{"compound": "ZnCdAl2Br8", "space_group": "P1", "method": "rVV10", "shear modulus (Hill average) [GPa]": 6.99, "Young's modulus (Hill average) [GPa]": 17.77, "Poisson's ratio (Hill average)": 0.271}
{"compound": "ordered Ba0.2Sr0.6Ca0.2O", "space_group": "Cm", "method": "DFT (PBEsol)", "shear modulus (Hill average) [GPa]": 52.73, "Young's modulus (Hill average) [GPa]": 132.6, "highest zone-centre vibration of the computed cell [cm⁻¹]": 371.5, "Poisson's ratio (Hill average)": 0.258, "longitudinal speed of sound in a polycrystal [km/s]": 5.629, "transverse speed of sound in a polycrystal [km/s]": 3.217}